{"compound": "ilmenite NaSbO3", "space_group": "R-3", "method": "DFT-r2SCAN", "remark": "without LO-TO splitting", "highest Γ-point phonon frequency [cm-1]": 661}